Calculations on Ga4Se3S5 (P1) with r²SCAN yield a longest Ga–X distance (X = first-shell neighbor) of 2.472 Å. Calculations on Ca2Ni (I4/mcm) with BEEF-vdW yield an atomic volume of 27 Å³/atom. With HSE06, we obtain for ScIrRh6 (Fm-3m) a DOS near E_F (about ±0.2 eV) of 0.693 states/eV per atom. Calculations on Hf2NbC3 (C2/m) with HISS yield a DOS near E_F (about ±0.4 eV) of 0.182 states/eV per atom. With LC-ωPBE, we obtain for lead metasilicate (Pm-3m) (-1.5% biaxial strain parallel to (001)) a computed E_g (direct) of 8.659 eV. Calculations on Ga3Al2BP6 (P3m1) with PBEsol yield a transverse wave speed c_T in a polycrystalline solid of 3.951 km s⁻¹ and an elastic Debye temperature θ_D of 491.6 K. Calculations on LaAuSO2 (P2_1) (-1.2% biaxial strain parallel to (001)) with PBEsol yield a strain energy of 1.587 meV/atom and a mean in-plane stress σ_∥ (positive = tensile) of -1.080 GPa. With PBEsol, we obtain for MgMoRh2 (P4/mmm) a DOS near E_F (about ±0.2 eV) of 0.698 states/eV per atom, a modulus of rigidity (Hill average) of 98.91 GPa, a VRH Young's modulus of 250.7 GPa, a single-crystal elastic constant C11 of 358.5 GPa, a single-crystal elastic constant C12 of 85.45 GPa and a single-crystal elastic constant C13 of 132.4 GPa. With r²SCAN, we obtain for Nb2CSi (Imm2) (remark: doubtful: the cells may differ in a second way, such as a distortion that only some of them made, so their differences needn't come from the stated change) a DOS near E_F (about ±0.2 eV) of 0.272 states/eV per atom, an avg. Fermi velocity v_F of 2.751 10⁵ m/s, an intraband plasma frequency ω_p (isotropic average) of 1.894 eV and a mean ρ_0 × λ over crystal directions of 45.68 10⁻¹⁶ Ω m². With r²SCAN, we obtain for ScGaAl2N4 (P3m1) (-0.5% uniaxial strain along [0001]) a strain energy of 0.238 meV/atom and a uniaxial stress σ (positive in tension) of -1.302 GPa. With HSE06, we obtain for PbGe2Si5 (Cm) (lattice fixed to that of Sn2PbSi5) a computed bandgap of 0.3 eV. With vdW-DF3-opt2, we obtain for LaMg6In2 (P4/mmm) (remark: without LO-TO splitting) a highest-frequency Γ mode without LO–TO splitting of 252 cm⁻¹. Calculations on B6AsN5 (P31m) with r²SCAN yield a ΔH_f of -0.7 eV atom⁻¹. With r²SCAN, we obtain for Cd3HgS3Se (Amm2) a ΔH_f of -0.7 eV atom⁻¹. With HSE06, we obtain for ordered In0.25Ga0.25Al0.5Sb0.5As0.5 (Cm) an atomic volume of 22 Å³/atom. Calculations on TaNbV (Imma) with r²SCAN yield a mean Nb–neighbor distance (6 nearest neighbors) of 2.616 Å.